Crystal	Symmetry	System	Functional	Length of the most stretched Cd–Te bond at 17.5% shear strain [Å]	Length of the most stretched Cd–Te bond at 21% shear strain [Å]	Length of the most stretched Cd–Te bond at 24.5% shear strain [Å]
CdTe	F-43m	in shear on (111) along [-1-12], other stresses relaxed	DFT-r2SCAN	2.869	2.887	2.908